Simulation summary

[PBEsol] YLuAl2O6 [P-3m1, no. 164], under biaxial strain of -3.6% in the (0001) plane, other dimensions fixed (remark: doubtful): E(ε) − E(0) = 42.72 meV per atom
[CHGNet 0.3.0 (machine-learned potential)] orthorhombic ZnSiN2 [Pna21], -2% uniaxial strain along [010]: E(ε) − E(0) = 2.855 meV per atom, σ (uniaxial, tension positive) = -4.267 GPa
[MACE-MPA-0 (machine-learned potential)] ilmenite CdSnO3, -0.5% biaxial strain parallel to (0001): E(ε) − E(0) = 0.588 meV per atom, average in-plane stress (σxx + σyy)/2 (tensile > 0) = -1.398 GPa
[PET-OMat-S+D3(BJ) (machine-learned potential)] cubic CdF2, under biaxial strain of +2.4% in the (111) plane, other dimensions fixed: E(ε) − E(0) = 9.107 meV per atom, average in-plane stress (σxx + σyy)/2 (tensile > 0) = 4.284 GPa
[MACE-MPA-0 (machine-learned potential)] RuCo2Si6 [P-3m1, no. 164], -1% biaxial strain parallel to (11-20): E(ε) − E(0) = 1.857 meV per atom, average in-plane stress (σxx + σyy)/2 (tensile > 0) = -2.234 GPa
[PET-OMat-S (machine-learned potential)] Na2NiCl4 [I4_1/amd, no. 141], +3% biaxial strain parallel to (001): E(ε) − E(0) = 3.589 meV per atom, average in-plane stress (σxx + σyy)/2 (tensile > 0) = 0.941 GPa
[PBE] ordered Ga0.5Al0.5N [P3m1, no. 156], under +3% shear between [0001] and [1-100]: E(ε) − E(0) = 3.077 meV per atom, shear stress = 2.927 GPa
[r2SCAN] rorisite (CaFCl) [P4/nmm], +3.6% biaxial strain in the (100) plane, other dimensions held: E(ε) − E(0) = 14.66 meV per atom, average in-plane stress (σxx + σyy)/2 (tensile > 0) = 3.774 GPa